Simulation summary

Compound & Symmetry & System & Method & Remark & Result \\
\hline
gaseous GeOF2 & - & name: difluorooxogermanium & r²SCAN-D4//ωB97X-D3(BJ) & not checked against measurements & adiabatic ionization energy 11.36 eV; vertical electron affinity 1.14 eV; adiabatic electron affinity 2.57 eV; anion vertical detachment energy 3.66 eV \\
RuF4* on Al-terminated RuAl(100) & - & - & rev-vdW-DF2 & - & shortest bond from adsorbate Ru to surface Al 2.73 Å; shortest bond from adsorbate Ru to surface Ru 3.03 Å; shortest bond from adsorbate F to surface Al 1.79 Å; Ru-F bond length within the adsorbate 2.11 Å \\
hydrogen interstitial defect in a-In-Ga-O, In/Ga = 1/1 & - & charge state -1, H forms a hydroxyl on an O with two Ga neighbours (1.91, 2.03 Å) and one In (2.63 Å), nearest other O 1.7 Å from H & DFT-r2SCAN & a learned potential made the glass; this method's wavenumbers just missed their lab check & harmonic O-H stretch wavenumber 3292 cm-1; O-H bond length 0.985 Å; Bader charge of H 0.61 e \\
amorphous phase of In-Ga-Zn-O with 1:1:4 cation stoichiometry & - & O atom (bonded to 2 In, 1 Ga and 1 Zn; 2.59 Å from the defect) at interstitial H (charge +1; as a hydroxyl; nearest metals Zn at 2.4 Å, Zn at 2.4 Å, Zn at 2.5 Å, Zn at 2.7 Å and Zn at 2.8 Å) & HSE06 on r²SCAN geometries & such values missed their lab check; a learned potential made the glass & quadrupole coupling C_Q of ¹⁷O -2.46 MHz \\
O vacancy occupied by a single H atom in amorphous In-Ga-Zn-O (In:Ga:Zn = 4:1:1) & - & 0 charge state, H coordinated to one Ga (1.72 Å) and two In (2.07, 2.34 Å), nearest O 2.58 Å from H & DFT-r2SCAN & a learned potential made the glass & Bader charge of H -0.49 e \\
CH2CH adsorbed on Si-terminated C54-TiSi2(111) & - & - & rev-vdW-DF2 & - & shortest bond from adsorbate C to surface Si 1.81 Å; shortest bond from adsorbate C to surface Ti 2.24 Å; longest C-H bond length within the adsorbate 1.11 Å; C-C bond length within the adsorbate 1.47 Å \\
second intermediate in the aqueous cleavage of the Ge-O bond of Ge(OH)2F-OSiH3 (a cluster model of SiGe's oxide) by H2O2 (keeping its O-O bond) & - & 3 further explicit waters, etchant at 1 mol/L, associative path; at this point: adduct & ωB97M-V/SMD//B3LYP-D4 & - & Ge-O Wiberg bond order (bond to the leaving group) 0.36; intrinsic atomic orbital charge on the central Ge 1.78 e; intrinsic atomic orbital charge on the leaving O -0.84 e \\
glassy SiO2 of low density & - & one Ar atom, energetically preferred site in one glass model, centered 3.35 Å from the nearest atom of the unperturbed network, closest approach Ar–O at 3.36 Å & rev-vdW-DF2 on r²SCAN+rVV10 geometries & not checked against measurements; the glass is a bond-switching model & solution energy (from the free gas, negative if bound) -0.21 eV \\
Na/Sc co-substituted wurtzite ZnO with cation-site fractions of 4.17% Na and 4.17% Sc & - & stress-free, Zn44Na2Sc2O48 SQS supercell, one configuration & DFT-HSE06 & not checked against measurements & electromechanical coupling kt² 8.9 % \\
TaN & P-6m2 & cobalt diffusion by exchange with a vacancy, occupying the N lattice site, associated with a missing N atom & PBEsol on r²SCAN geometries & not checked against measurements; a lower path may be missing; activation energies built on it missed their lab check & migration barrier (within the (001) plane) 3.38 eV; top of the highest hop in which the guest moves (above the lowest guest-vacancy pair) 3.38 eV \\
SrAl2Si2 & P-3m1 & r2SCAN lattice parameters and atomic positions & r²SCAN with spin–orbit coupling & - & mean Fermi velocity 4.10 ×10⁵ m/s \\
dissociative electron ionisation of an isolated Sb(NH2)3 molecule into Sb(NH2)2⁺, neutral NH2 and 2 outgoing electrons & - & - & PBE0-D3(BJ)//ωB97X-D3(BJ) & not checked against measurements & thermochemical threshold energy at 0 K 9.26 eV \\